DFT results

With transition-state theory on optB88-vdW//r2SCAN+rVV10, we obtain for the reaction O-H* + Ta(NMe2)5 → O-Ta(NMe2)4* + HNMe2 (Ta(NMe2)5 = pentakis(dimethylamido)tantalum) at a full inhibitor layer of bis(dimethylamino)dimethylsilane (bound by SiMe2(NMe2)2 + H* → SiC4H12N* + C2H7N; 2.1 per nm²) on non-crystalline SiO2 with 4.1 surface OH groups per square nanometer (1.45 nm² supercell, gas pressure 10 Pa) (remark: not checked against measurements; an unconfirmed saddle; one patch of a glass that a learned potential made; the slab has a lower form; with estimated vibrations) a Arrhenius activation energy of the reaction from the adsorbed state (250 °C) of 1.36 eV, a log10 of the rate constant of the reaction from the adsorbed state in s⁻¹ (250 °C) of -3.2, a log10 of the reverse rate constant in s⁻¹ (250 °C) of 10.2 and a log10 of the reaction probability per collision (250 °C) of -12.9.

Calculations on the reaction RuO4 → RuO3* + O* at a full inhibitor layer of 1,2,4-triazole (bound by triazole → C2H2N3* + ½ H2; 5.4 per nm²), less one molecule per cell, on bare Cu(111) surface (1.48 nm² supercell, gas pressure 10 Pa) with transition-state theory on r2SCAN+rVV10 (remark: not checked against measurements; an unconfirmed saddle; the inhibitors move aside, over an unknown barrier; with estimated vibrations) yield a Arrhenius activation energy of the reaction from the adsorbed state (250 °C) of 0.77 eV, a log10 of the prefactor of the reaction from the adsorbed state in s⁻¹ (250 °C) of 13.2, a log10 of the rate constant of the reaction from the adsorbed state in s⁻¹ (250 °C) of 5.8, a log10 of the reverse rate constant in s⁻¹ (250 °C) of 10.7 and a log10 of the forward rate per site in s⁻¹, ignoring the reverse reaction (250 °C) of 4.2.

Calculations on the reaction Mo(CO)5* + H2 → Mo(CO)5(H2) (which leaves the surface) on β-Si3N4(0001) with 6.0 OH and 6.0 NH per nm², carrying the product of Mo(CO)6 → Mo(CO)5* + CO (1.50 nm² supercell, gas pressure 10 Pa) with transition-state theory on ωB97M-V//r2SCAN+rVV10 (remark: not checked against measurements; the saddle may be that of another motion; the slab has a lower form) yield a Arrhenius activation energy of the reaction from the adsorbed state (250 °C) of 0.60 eV, a log10 of the rate constant of the reaction from the adsorbed state in s⁻¹ (250 °C) of 7.0, a log10 of the reverse rate constant in s⁻¹ (250 °C) of 7.6 and a log10 of the reaction probability per collision (250 °C) of -6.0.

Calculations on the reaction Hf(MeCp)2Me(OMe) → C14H19HfO* + H* (by C-H scission; Hf(MeCp)2Me(OMe) = methoxo(methyl)bis(methylcyclopentadienyl)hafnium) at a full inhibitor layer of butanal (bound by butanal → C4H7O* + ½ H2; 4.0 per nm²), less one molecule per cell, on bare W(110) surface (1.48 nm² supercell, gas pressure 10 Pa) with transition-state theory on optB88-vdW//r2SCAN+rVV10 (remark: not checked against measurements; with estimated vibrations) yield a Arrhenius activation energy of the reaction from the adsorbed state (250 °C) of 1.11 eV, a log10 of the rate constant of the reaction from the adsorbed state in s⁻¹ (250 °C) of 0.0, a log10 of the reverse rate constant in s⁻¹ (250 °C) of 7.5 and a log10 of the reaction probability per collision (250 °C) of -7.2.

Calculations on the reaction Ru(EtCp)(dmpd) → C14H19Ru* + H* (by C-H scission; Ru(EtCp)(dmpd) = (2,4-dimethylpentadienyl)(ethylcyclopentadienyl)ruthenium) at a full inhibitor layer of butanal (bound by butanal → C4H7O* + ½ H2; 3.8 per nm²) on bare Ru(0001) (1.57 nm² cell, gas at 10 Pa) with transition-state theory on r2SCAN+rVV10 (remark: not checked against measurements; with estimated vibrations) yield a Arrhenius activation energy of the reaction from the adsorbed state (250 °C) of 1.13 eV, a log10 of the prefactor of the reaction from the adsorbed state in s⁻¹ (250 °C) of 14.0, a log10 of the rate constant of the reaction from the adsorbed state in s⁻¹ (250 °C) of 3.1, a log10 of the reverse rate constant in s⁻¹ (250 °C) of 10.6 and a log10 of the reaction probability per collision (250 °C) of -9.8.

With transition-state theory on HSE06-D3(BJ)//r2SCAN+rVV10, we obtain for the reaction OH* + aniline → NHPh* + H2O on non-crystalline HfO2 with 6.7 surface OH groups per square nanometer (1.19 nm² supercell, gas pressure 10 Pa) (remark: r2SCAN+rVV10 missed its lab check on sticking probabilities; one patch of a glass that a learned potential made) a Arrhenius activation energy of the reaction from the adsorbed state (250 °C) of 0.96 eV, a log10 of the rate constant of the reaction from the adsorbed state in s⁻¹ (250 °C) of 4.0, a log10 of the reverse rate constant in s⁻¹ (250 °C) of 12.9 and a log10 of the reaction probability per collision (250 °C) of -2.2.

With transition-state theory on r2SCAN+rVV10, we obtain for the reaction [C8H17S]* + Mo(CO)6 → [C8H17S]Mo(CO)5* + CO at a full inhibitor layer of 1-octanethiol (bound by OctSH → C8H17S* + ½ H2; 5.9 per nm²), less one molecule per cell, on bare Mo(110) surface (1.54 nm² supercell, gas pressure 10 Pa) (remark: not checked against measurements; a structure isn't fully relaxed; from a constrained structure, not a true saddle; the reference layer relaxed to a lower form; with estimated vibrations) a Arrhenius activation energy of the reaction from the adsorbed state (250 °C) of 2.83 eV, a log10 of the prefactor of the reaction from the adsorbed state in s⁻¹ (250 °C) of 9.0, a log10 of the rate constant of the reaction from the adsorbed state in s⁻¹ (250 °C) of -18.3 and a log10 of the reaction probability per collision (250 °C) of -31.6.

Calculations on the reaction [C4H10O3P]* + Ru(tmm)(CO)3 → [C4H10O3P]Ru(tmm)(CO)2* + CO (Ru(tmm)(CO)3 = tricarbonyl(trimethylenemethane)ruthenium) at a full inhibitor layer of butylphosphonic acid (bound by BuPO3H2 + OH* → PC4H10O3* + H2O; 5.4 per nm²), less one molecule per cell, on non-crystalline Al2O3 with 7.2 surface OH groups per square nanometer (1.11 nm² supercell, gas pressure 10 Pa) with transition-state theory on rev-vdW-DF2//r2SCAN+rVV10 (remark: not checked against measurements; one patch of a glass that a learned potential made; the reference layer relaxed to a lower form; the slab has a lower form; with estimated vibrations) yield a Arrhenius activation energy of the reaction from the adsorbed state (250 °C) of 1.65 eV, a log10 of the rate constant of the reaction from the adsorbed state in s⁻¹ (250 °C) of -3.9, a log10 of the reverse rate constant in s⁻¹ (250 °C) of 11.4, a Arrhenius activation energy of desorption of the gaseous product (250 °C) of 0.29 eV, a log10 of the rate constant of desorption of the gaseous product in s⁻¹ (250 °C) of 12.3 and a log10 of the reaction probability per collision (250 °C) of -17.5.

With transition-state theory on rev-vdW-DF2//r2SCAN+rVV10, we obtain for the reaction O-H* + Hf(OtBu)4 → O-Hf(OtBu)3* + tBuOH (Hf(OtBu)4 = tetrakis(tert-butoxo)hafnium) on hydroxylated (-111) surface of monoclinic ZrO2, with 4.5 bridging OH groups per nm² (1.33 nm² supercell, gas pressure 10 Pa) (remark: this method missed its lab check on sticking probabilities; includes a rearrangement of the surface) a Arrhenius activation energy of the reaction from the adsorbed state (250 °C) of 0.31 eV and a log10 of the rate constant of the reaction from the adsorbed state in s⁻¹ (250 °C) of 10.5.

Calculations on the reaction [CHO2]* + Ru(EtCp)2 → EtCp* + [CHO2]Ru(EtCp)* (Ru(EtCp)2 = bis(ethylcyclopentadienyl)ruthenium) at a full inhibitor layer of HCOOH (bound by HCOOH → CHO2* + ½ H2; 5.6 per nm²) on TiN(100) (clean surface) (1.78 nm² supercell, gas pressure 10 Pa) with transition-state theory on optB88-vdW//r2SCAN+rVV10 (remark: not checked against measurements; from a constrained structure, not a true saddle; with estimated vibrations) yield a Arrhenius activation energy of the reaction from the adsorbed state (250 °C) of 3.73 eV, a log10 of the rate constant of the reaction from the adsorbed state in s⁻¹ (250 °C) of -22.4 and a log10 of the reaction probability per collision (250 °C) of -32.1.